Calculated properties

Fe2PtNi9 (Cmmm, No. 65) / r²SCAN / calculated VBM–CBM gap: 0.00 eV
BiSb3 (R-3m, No. 166) / SCAN / calculated VBM–CBM gap: 0.00 eV
Au3Ag7 (C2/m, No. 12) / HSE12s / calculated VBM–CBM gap: 0.00 eV
TiTaMo3 (Fmm2), (100) surface, 9.5 Å film / HSE06 / calculated VBM–CBM gap: 0.00 eV
(110)-oriented MgMo4Ir5 surface (P4/mmm, No. 123), 7.8 Å slab / r²SCAN / calculated VBM–CBM gap: 0.00 eV
Pb2MgF6 (Fmmm, No. 69) / GAM / calculated VBM–CBM gap: 4.84 eV
Zr2Pt2S6TeSe (Cm) / BEEF-vdW / calculated VBM–CBM gap: 0.23 eV
(010)-oriented Pb3Sn2S2Te3 surface (Cm, No. 8), 8.7 Å slab / LDA / calculated VBM–CBM gap: 0.75 eV
InSbS (C2/m, No. 12) / r²SCAN+D3(BJ) / calculated VBM–CBM gap: 1.15 eV
(001)-oriented Ba4In2O surface (I41/amd, No. 141), 15.2 Å slab / r²SCAN / calculated VBM–CBM gap: 0.00 eV
(010)-oriented double perovskite Sr2ScSbO6 surface (P21/c, No. 14), 8.5 Å slab / r²SCAN / calculated VBM–CBM gap: 2.70 eV
ZrSi (C2/c, No. 15) / HSE06 / calculated VBM–CBM gap: 0.00 eV [measured: ZrSi (B27, Pnma): band gap = 0 eV (metallic, no gap)]